Simulation summary

According to DFT-PBEsol, Cu2ZnGeSe3Te in Cm has an electronic DOS in a window of about ±0.4 eV centered on the Fermi energy of 0.148 states/eV per atom and a maximum zone-centre vibrational frequency of the computational cell of 250.2 cm^-1. At the DFT-PBEsol level, cubic Mg$_{4}$Au$_{4}$AlGa$_{3}$ in P$\bar{4}$3m shows an electronic DOS in a window of about ±0.4 eV centered on the Fermi energy of 0.376 states/eV per atom, a maximum zone-centre vibrational frequency of the computational cell of 281.9 cm^-1 and a formation energy referenced to the F$\bar{4}$3m phases of MgAuGa and MgAuAl of -1.346 meV atom⁻¹. At the DFT-r2SCAN level, orthorhombic VPd$_{2}$Ag in Fmmm shows an electronic DOS in a window of about ±0.4 eV centered on the Fermi energy of 0.675 states/eV per atom, a maximum zone-centre vibrational frequency of the computational cell of 220.3 cm^-1 and a maximum spin magnetic moment on a single atom of 2.203 Bohr magnetons. At the r²SCAN+rVV10 level, NbVCo10 in C2/m (remark: doubtful) shows an electronic DOS in a window of about ±0.4 eV centered on the Fermi energy of 0.825 states/eV per atom, a spin polarisation near the Fermi level of -55.98 % and a maximum spin magnetic moment on a single atom of 1.789 Bohr magnetons. At the vdW-DF-cx level, monoclinic In$_{3}$S$_{2}$ in C2/m shows an electronic DOS in a window of about ±0.4 eV centered on the Fermi energy of 0.199 states/eV per atom. At the DFT-r2SCAN level, tetragonal Zr$_{4}$PtNi in P4/mmm shows an electronic DOS in a window of about ±0.4 eV centered on the Fermi energy of 0.713 states/eV per atom and a maximum zone-centre vibrational frequency of the computational cell of 230.2 cm^-1. According to AM05, orthorhombic Rh$_{3}$PtB$_{4}$ in C222 has an electronic DOS in a window of about ±0.4 eV centered on the Fermi energy of 0.625 states/eV per atom. At the SCAN level, tetragonal MoWFe$_{6}$Si$_{4}$ in I4/mmm shows an electronic DOS in a window of about ±0.4 eV centered on the Fermi energy of 0.468 states/eV per atom. At the DFT-r2SCAN level, tetragonal La$_{3}$Y$_{3}$Au$_{4}$Zn$_{2}$ in I4/mmm shows an electronic DOS in a window of about ±0.4 eV centered on the Fermi energy of 0.712 states/eV per atom, a maximum zone-centre vibrational frequency of the computational cell of 149.7 cm^-1 and a formation energy referenced to the P4/mmm phases of Y$_{3}$Au$_{2}$Zn and La$_{3}$Au$_{2}$Zn of 25.44 meV atom⁻¹. According to LAK, tetragonal Co$_{2}$ZrGe$_{2}$ in I4/mmm has an electronic DOS in a window of about ±0.4 eV centered on the Fermi energy of 0.533 states/eV per atom. According to DFT-HSE06, orthorhombic Y$_{2}$HfZrSb$_{2}$ in Immm has an electronic DOS in a window of about ±0.4 eV centered on the Fermi energy of 0.764 states/eV per atom and a formation energy referenced to the I4/mmm phases of YZrSb and YHfSb of -2.523 meV atom⁻¹. At the DFT (LDA) level, trigonal Hg$_{3}$Ga$_{3}$S$_{3}$Te$_{2}$Se in P31m shows an electronic DOS in a window of about ±0.4 eV centered on the Fermi energy of 0.228 states/eV per atom. According to TPSS, monoclinic Pd$_{5}$In in P2/m has an electronic DOS in a window of about ±0.4 eV centered on the Fermi energy of 0.879 states/eV per atom. According to HSE12s, cubic Sc$_{3}$SiO in Pm$\bar{3}$m has an electronic DOS in a window of about ±0.4 eV centered on the Fermi energy of 0.757 states/eV per atom and a maximum zone-centre vibrational frequency of the computational cell of 530.7 cm^-1. According to BEEF-vdW, orthorhombic La$_{2}$PtAg$_{3}$ in Pmm2 has an electronic DOS in a window of about ±0.4 eV centered on the Fermi energy of 0.742 states/eV per atom. According to DFT-PBEsol, ZnPbGeO4 in Pmc21 has an electronic DOS in a window of about ±0.4 eV centered on the Fermi energy of 0.204 states/eV per atom, a Hill shear modulus of 33.89 GPa, a Hill Young's modulus E$_{H}$ of 87.15 GPa, a Poisson's ratio (Voigt–Reuss–Hill average) of 0.286, a v$_{L}$ (polycrystal) of 3.919 km/s and a transverse acoustic velocity v$_{T}$ in polycrystalline form of 2.146 km/s. According to r²SCAN+SOC, trigonal In$_{5}$AlN$_{3}$P$_{3}$ in P3m1 has an electronic DOS in a window of about ±0.4 eV centered on the Fermi energy of 0.053 states/eV per atom. According to DFT-PBEsol, tetragonal MnFeAl$_{2}$ in P4/mmm has an electronic DOS in a window of about ±0.4 eV centered on the Fermi energy of 0.910 states/eV per atom, a spin polarisation near the Fermi level of -44.23 % and a maximum spin magnetic moment on a single atom of 2.184 Bohr magnetons. According to DFT-PBEsol, Ta8SiC3 in P-3m1 has an electronic DOS in a window of about ±0.4 eV centered on the Fermi energy of 0.398 states/eV per atom, a Hill shear modulus of 103.9 GPa, a Hill Young's modulus E$_{H}$ of 271.8 GPa, a C$_{11}$ of 388.9 GPa, a C$_{12}$ of 157.9 GPa and a C$_{13}$ of 146.9 GPa. At the WC level, hexagonal HfZrNbN$_{3}$ in P6$_{3}$mc shows an electronic DOS in a window of about ±0.4 eV centered on the Fermi energy of 0.248 states/eV per atom. According to DFT-r2SCAN, Ta3Te2 in I4/mmm has an electronic DOS in a window of about ±0.4 eV centered on the Fermi energy of 0.510 states/eV per atom. At the r²SCAN+SOC level, Cu8NbTaTi2 in C2/m, no. 12 (-2% biaxial strain in the (010) plane) shows an electronic DOS in a window of about ±0.4 eV centered on the Fermi energy of 0.434 states/eV per atom. At the LAK level, Sc6SiGe2Se3 in C2/m shows an electronic DOS in a window of about ±0.4 eV centered on the Fermi energy of 0.202 states/eV per atom. At the DFT-HSE06 level, tetragonal Cr2NiPtN in P4/mmm, #123 shows an electronic DOS in a window of about ±0.4 eV centered on the Fermi energy of 0.445 states/eV per atom, a spin polarisation near the Fermi level of 29.04 % and a maximum spin magnetic moment on a single atom of 2.962 Bohr magnetons.